HCHO* → HCO* + H* step on ruthenium(0001) carrying 1.9 preadsorbed 1,3-cyclohexadiene (chd) molecules per nm², 1.59 nm² cell, chd: 1,3-cyclohexadiene by rev-vdW-DF2 (remark: this method missed its lab check on clean surfaces' barriers) → Ea from the adsorbed reactant 0.07 eV
surface dissociation step CCHCHCHCHC* + * → CCHCHCCHC* + H* on Al/Ru-terminated RuAl(110) by optB88-vdW//rev-vdW-DF2 (remark: the same calculation in rev-vdW-DF2 missed its lab check) → Ea from the adsorbed reactant 0.69 eV
the reaction Rh(C2H4)2(Cp)* → Rh(C2H4)2* + (Cp)* on Rh(211) precovered with 7.9 O per nm², 1.78 nm² cell by r2SCAN+rVV10//rev-vdW-DF2 (remark: the same calculation in rev-vdW-DF2 missed its lab check on clean surfaces' barriers; the layer rearranges into a higher form than its reference, and a lower one may exist; an adsorbate's ring lies on the surface, and has nearly left its metal; an adsorbed state may be short-lived; only an estimate, as no saddle converged; the slab's lower magnetic state isn't used; the top lies below the separated reactants or products) → Ea from the adsorbed reactant -0.32 eV
CNH* dissociating to CN* + H* on Al/Cu-terminated θ-CuAl₂(101) by r2SCAN+rVV10//rev-vdW-DF2 (remark: the same calculation in rev-vdW-DF2 missed its lab check; a much lower path may exist) → Ea from the adsorbed reactant 1.14 eV
elementary step SiH₂SiH₂* → 2SiH₂* on CoSi₂(110) (Co/Si-terminated) by r2SCAN+rVV10//rev-vdW-DF2 (remark: the same calculation in rev-vdW-DF2 missed its lab check; the saddle has no imaginary mode on a rigid slab; the barrier may be far too high, as the path may not begin at the reactant's lowest pose) → Ea from the adsorbed reactant 1.15 eV
bond-breaking step CH₃CH* → CH₃* + CH* on the Mo/Si-terminated (110) slab of tetragonal MoSi₂ by rev-vdW-DF2 (remark: this method missed its lab check) → Ea from the adsorbed reactant 0.89 eV
the reaction SiH3N(CH3)2* → N(CH3)2* + SiH3* on Ni/Si-terminated NiSi(010) (axes b < a < c) by r2SCAN+rVV10//rev-vdW-DF2 (remark: the same calculation in rev-vdW-DF2 missed its lab check) → Ea from the adsorbed reactant 0.47 eV, saddle-point energy with respect to the gaseous reactant -1.58 eV
the reaction MoO2(acac)2* → MoO(acac)2* + O* on Mo(110) precovered with 4.6 H per nm², 1.75 nm² cell, acac: acetylacetonate by optB88-vdW//rev-vdW-DF2 (remark: the same calculation in rev-vdW-DF2 missed its lab check on clean surfaces' barriers; an adsorbed state may be short-lived) → Ea from the adsorbed reactant 0.24 eV
bond cleavage in CH₃CH(CH₃)OH* yielding CH₃C(CH₃)OH* and H* on the (111) facet of Ir after preadsorption of 1.9 C5H4Et per nm², A = 1.61 nm² by optB88-vdW//rev-vdW-DF2 (remark: the same calculation in rev-vdW-DF2 missed its lab check on clean surfaces' barriers) → Ea from the adsorbed reactant 0.88 eV
dissociation of adsorbed SiH₃ into adsorbed SiH₂ and H on Pt(111) by rev-vdW-DF2 (remark: this method missed its lab check; the saddle is mainly another motion than the bond's breaking) → Ea from the adsorbed reactant 0.01 eV
C₂H₅(ads) → CH₃CH(ads) + H(ads) on Al₃Ti(110) (Al termination, C precoverage 10.7 nm⁻²), A = 1.4 nm² by RPBE//rev-vdW-DF2 (remark: the surface itself rearranges; the layer rearranges into a lower form than its reference; the layer has a lower arrangement that the search missed; the barrier may be too high, as the path starts above the reactants' lowest state; counts from the reactant's rearranged layer; the top may be too high, as its layer is in a higher form than the reactant's; may include a further rebuilding of the surface) → Ea from the adsorbed reactant 2.21 eV
AlH₂–Cl bond-breaking step AlH₂Cl* → AlH₂* + Cl* on Al-terminated D023-ZrAl₃(110) by r2SCAN+rVV10//rev-vdW-DF2 (remark: the same calculation in rev-vdW-DF2 missed its lab check) → Ea from the adsorbed reactant 0.41 eV, saddle-point energy with respect to the gaseous reactant -1.99 eV
reaction Ni(iPr-dad)2* → Ni(iPr-dad)* + iPr-dad* on Al/Ni-terminated NiAl(110) precovered with 0.6 iPr-dad per nm², 1.64 nm² cell, iPr-dad: 1,4-diisopropyl-1,4-diazabutadiene by r2SCAN+rVV10//rev-vdW-DF2 (remark: the same calculation in rev-vdW-DF2 missed its lab check on clean surfaces' barriers; the path may rise further; only an estimate, as no saddle converged) → Ea from the adsorbed reactant 0.76 eV
reaction Ta(N(CH₃)₂)5(NH₃)* = Ta(N(CH₃)₂)5* + NH₃* on the ε-TaN(101̄1) surface terminated by N by RPBE//rev-vdW-DF2 → Ea from the adsorbed reactant 1.40 eV
reaction SiF* → F* + Si* on Si-terminated NbSi2(10-12) precovered with 13.7 Si per nm², A = 1.53 nm² by RPBE//rev-vdW-DF2 (remark: the surface itself rearranges; the layer has a lower arrangement that the search missed) → Ea from the adsorbed reactant 0.65 eV, ETS − E(separately adsorbed products) 0.98 eV
dissociation of adsorbed SiH₃SiH into adsorbed SiH₃ and SiH on Si-terminated ZrSi₂(021) (lattice parameters c < a < b) by rev-vdW-DF2 (remark: this method missed its lab check; a bond is so stretched that an adsorbate may be little more than its pieces; the barrier may be far too high, as the path may not begin at the reactant's lowest pose; the path may not begin at the reactant's pose) → Ea from the adsorbed reactant 0.54 eV
reaction RuCl₄* → RuCl₃* + Cl* on Ru/Si-terminated CsCl-type RuSi(110) precovered with 12.3 H per nm², A = 0.97 nm² by rev-vdW-DF2 (remark: this method missed its lab check on clean surfaces' barriers; the surface itself rearranges; the layer rearranges into a higher form than its reference, and a lower one may exist; the saddle has no imaginary mode on a rigid slab) → Ea from the adsorbed reactant 0.09 eV
the reaction SiICH3* → CH3* + SiI* on Si-terminated Mo5Si3(110) by optB88-vdW//rev-vdW-DF2 (remark: the same calculation in rev-vdW-DF2 missed its lab check) → Ea from the adsorbed reactant 1.62 eV
the reaction Co(acac)2* → Co(CH3C(O)CHC(CH2)O)(acac)* + H* on Co/Si-terminated CoSi(100) precovered with 2.6 N(CH3)2 per nm², 1.56 nm² cell, acac: acetylacetonate by r2SCAN+rVV10//rev-vdW-DF2 (remark: the same calculation in rev-vdW-DF2 missed its lab check on clean surfaces' barriers; the energy of spin polarization is rev-vdW-DF2's; the slab's lower magnetic state isn't used; may be off by tenths of an eV, from the treatment of spin; may be bound too weakly, as this method favours another spin) → Ea from the adsorbed reactant 0.70 eV